DFT results

Within DFT-r2SCAN, an O atom (bonded to 4 In; 3.20 Å from the defect) at an O vacancy holding two H (charge +2; as one H on metal and a hydroxyl; the missing O was bonded to 2 In and 1 Zn; nearest metals Zn at 1.9 Å, In at 2.3 Å, In at 2.5 Å, Zn at 2.7 Å and In at 3.4 Å) in amorphous indium zinc oxide with an atomic In:Zn ratio of 5:1 (remark: such values missed their lab check; a learned potential made the glass) is found to have a ¹⁷O quadrupole coupling constant (C_Q) of 2.36 MHz and a quadrupolar asymmetry of 0.61.
Hf(HBr)(NH2)Br3* on Hf/N-terminated HfN(100) was studied in rev-vdW-DF2, where its Bader net charge Q_ads equals -0.85 e, its ΔΦ_ads at an area of 1.03 nm² per adsorbate equals 0.07 eV and its highest adsorbate normal-mode frequency (harmonic approximation) equals 3405 cm⁻¹.
Co incorporated on the La sublattice (CoLa) in hexagonal lanthanum(III) oxide (P-3m1) (net magnetization 5 μB (q = +3), 6 μB (q = +2)) was studied in DFT-HSE06 (remark: the same atoms are lower as another defect; may be a broken-symmetry spin state; the spin is unsure; such values missed their lab check), where its ħΩ (charge +3, +3/+2 configuration coordinate) equals 18 meV, its Franck–Condon energy EFC in final charge state +2, from the ground-state geometry of initial charge state +3 equals 1.18 eV, its dimensionless Huang–Rhys coupling constant S for the defect relaxing in charge state +2 from its charge +3 geometry equals 48, its ħΩ (charge +2, +3/+2 configuration coordinate) equals 20 meV and its 0 K emission peak width (FWHM) for capture of a CBM electron by the +3 charge state equals 0.42 eV.
Within DFT-HSE06, the Be-Ti pair (BeAl–TiAl) in AlN (aluminium nitride) (most stable geometry for each charge state) (remark: not checked against measurements) is found to have a lowest principal value of the force dipole tensor at defect charge q = 0 (positive when it dilates the crystal) of -4.5 eV, a median of the three elastic dipole tensor eigenvalues for the defect with charge 0 (positive when the crystal tends to expand) of -1.9 eV and a largest eigenvalue of the defect force-dipole tensor at charge 0 (positive when the defect expands the lattice) of -1.3 eV.